First-principles data

Formula; Space group; System; Functional; Remark; Result
MIM capacitor of t-phase (P42/nmc) ZrO2 (100) with its Ta-terminated TaN(111) top and bottom electrodes shorted; -; 8 cation planes thick, clamped to the polar phase's lattice, pseudocubic indices, fourfold axis in the plane along the polar phase's long axis, rock-salt TaN strained to fit the film, abrupt single-domain model, at the narrower of its two interfaces; r2SCAN+rVV10; "not checked against measurements; an electrode reconstructed"; "d_int (last cation plane of the film to first plane of the electrode) 2.69 Å; buckling of the first electrode layer 0.34 Å; σ_Bader (electrode half next to the interface) 3.18 e/nm²; average Bader charge of the film's outermost O atoms -1.34 e; maximum height of the film's O atoms above its outermost cation plane 1.50 Å"
homogeneous gas reaction SnCl2 + GeH3 → SnCl + GeH3Cl (abstraction route); -; -; transition-state theory with Eckart tunneling on PW6B95-D3(BJ)//ωB97X-D3(BJ); overstated, as the saddle lies below the reactants; "log10(k∞/cm³ molecule⁻¹ s⁻¹) at 100 °C -11.8; log10(k∞/cm³ molecule⁻¹ s⁻¹) at 200 °C -12.2; log10(k∞/cm³ molecule⁻¹ s⁻¹) at 300 °C -12.4; log10(k∞/cm³ molecule⁻¹ s⁻¹) at 400 °C -12.5"
GeSe2 in non-crystalline form; -; one He atom, saddle point at a single cell's diffusion bottleneck, whose center is 2.31 Å from the closest atom of the guest-free glass, closest contact d(He–Se) = 2.67 Å; r2SCAN+rVV10; a learned potential made the glass; "helium partial charge from Bader analysis -0.04 e; largest atomic displacement u_max (glass atoms only) 0.36 Å; energy cost of deforming the glass 0.13 eV"
reaction ScBr3* + Si* → ScBr2* + SiBr* on Sc/Si-terminated ScSi(010) (axes c < a < b); -; -; harmonic transition-state theory on optB88-vdW//rev-vdW-DF2; the same calculation in rev-vdW-DF2 missed its lab check on barriers; "log10 of the forward rate constant in s⁻¹ at 200 °C, per site at unit coverages -5.4; log10 of the forward rate constant in s⁻¹ at 300 °C, per site at unit coverages -2.2; log10 of the forward rate constant in s⁻¹ at 400 °C, per site at unit coverages 0.1"
surface reaction (CH3)2NNH2(ads) → N(CH3)2(ads) + NH2(ads) on CO-covered Rh(111) (9.9 CO per nm²); -; lateral cell area: 1.01 nm²; rev-vdW-DF2; "the surface itself rearranges; the layer rearranges into a higher form than its reference, and a lower one may exist; the saddle is mainly another motion than the bond's breaking"; "breaking N–N bond length in the transition state 2.67 Å; abs(ν_imag) at the TS, rigid slab 147 cm^-1; net Bader charge on the adsorbate in the activated complex 0.12 e; zero-point vibrational energy correction to the forward reaction barrier -0.18 eV"
wurtzite GaN; P63mc; Be on Ga's site next to a vacancy of Ga, charge -1, spin 3/2, about C1 symmetry, nucleus: N with 3 Ga at 1.92 to 1.93 Å, 3.62 Å from the atom with the most spin, mean of 2 alike; HSE06; -; "principal component of A(¹⁴N) with the smallest absolute value -0.45 MHz; intermediate-magnitude principal value of the ¹⁴N hyperfine tensor -0.48 MHz; largest-magnitude principal value of the ¹⁴N hyperfine tensor 36.9 MHz; core contribution to A_iso(¹⁴N) -12.7 MHz"
orthorhombic rhodium monosilicide; Pnma; vacancy-mediated migration of hafnium, Rh sublattice, paired with V_Rh, lattice parameters b < a < c; optB86b-vdW on r2SCAN geometries; "not checked against measurements; an upper bound; activation energies built on it missed their lab check"; "diffusion barrier along [010] 2.76 eV; upper estimate of the hopping barrier for two-dimensional migration within the (001) plane 2.92 eV; upper bound on the 3D migration barrier 3.60 eV; maximum saddle-point energy of the dopant-moving jumps, with the lowest dopant–vacancy pair as zero 1.83 eV"
(111)-stacked superlattice of perovskite-structured BaTiO3 and CaTiO3; -; 3 + 1 cation layers per period, relaxed at zero stress, P1; HSE06 on r2SCAN+rVV10 geometries; not checked against measurements; calculated bandgap 3.50 eV
clean RuAl(110) surface; -; "surface Ru atom (bonded to H, 6 Al and 4 Ru, and to C and Ru of the adsorbate; 0.2 Å above the adsorbate-free surface's top heavy atom) beside intact adsorbed (2,4-dimethylpentadienyl)(ethylcyclopentadienyl)ruthenium, surface coverage 1.00 nm⁻²"; r2SCAN+rVV10; partly dissociated, with a bond stretched by over 18%; d(Ru–Ru) to the adsorbate 2.75 Å
diffusion of the pair of substitutional Cu and a vacancy on Al sites in bulk L12 Al3Sc; -; -; PBEsol; not checked against measurements; Em 1.16 eV
α-cristobalite SiO2(101) with a single-silanol density of 4.9 nm⁻²; -; "band of the O-H stretch of weakly hydrogen-bonded OH bonded to Si (the higher in wavenumber of 2 such; 2 modes per cell) at the reacting site before the step O-H* + Hf(MeCp)2Me(OMe) → O-Hf(MeCp)Me(OMe)* + MeCpH, A_cell = 1.6 nm²"; PBEsol; not checked against measurements; infrared band strength per cell for out-of-plane polarisation 3.4 km/mol
amorphous In-Zn oxide (In:Zn = 2:1); -; O atom (bonded to 1 In and 3 Zn at 1.94 to 2.20 Å), defect-free, quenched sample 7; HSE06 on r2SCAN geometries; "such values missed their lab check; a learned potential made the glass"; ¹⁷O NMR quadrupolar coupling parameter C_Q 3.92 MHz
a regular Si-Ge bond near the interface of SiO2 on Ge(001); -; 0.2 Å into the amorphous SiO2 from interface 2, total charge 0, reaction: Si-Ge + H2O → Si-OH + H-Ge; HSE06; "one path at one site in one model; the bonds that change differ from those named; not checked against measurements"; "relative energy of the initial state (zero: separated neutral site and H2O gas molecule) 0.01 eV; transition-state energy relative to the isolated neutral site and gas-phase H2O 1.02 eV; ΔEFS vs. neutral site + H2O(g) 0.05 eV"
H/Mo(110) at a coverage of 3.6 atoms/nm²; -; recoil ejection of MoH from the surface, MoH with its shared ligands kicked outward normal to the surface, its Mo bonded to 10 surface Mo atoms and its H atoms making 2 bonds to surface Mo, Mo 1.07 Å under the uppermost atom, 0.84 nm², 0 K, one run at 8.011 eV recoil, fragment being the kicked atoms carrying any ligands that held on, minus any that split away; r2SCAN molecular dynamics; -; "normal kinetic energy of the departing fragment at 13.99 fs 6.94 eV; normal kinetic energy of the departing fragment at 27.19 fs 5.76 eV; normal kinetic energy of the departing fragment at 42.59 fs 4.52 eV; normal kinetic energy of the departing fragment at 62.39 fs 3.25 eV; normal kinetic energy of the departing fragment at 82.19 fs 2.25 eV; normal kinetic energy of the departing fragment at 108.59 fs 1.35 eV"
regular Si–Si bond with 2 extra H near the interface of SiO2 on Si0.5Ge0.5(001) strained to the silicon lattice; -; at a depth of 1.6 Å in the Si0.5Ge0.5 from interface 1; TASK; "one site in one model; one charge is only metastable; the passivant doesn't stay bonded at the defect; includes a wider rearrangement of the stack; its depth differs with its charge; the same calculation in HSE06 missed its lab check"; thermodynamic charge transition level ε(+2/0) referenced to the Si0.5Ge0.5 valence band maximum -1.74 eV
aqueous-phase scission of the Si-O linkage by OH⁻ in the Si(CH3)(OH)2-OSiH3 cluster representing an organosilicate low-κ dielectric; -; +1 explicit H2O, [etchant] = 1 M, associative route; ωB97M-V/C-PCM//B3LYP-D4; "this method missed its lab check; the change with temperature is unreliable; with so few waters the barrier may be far off"; log10 k (Eyring, per bond, k in s⁻¹, 80 °C, 1 M etchant) 5.8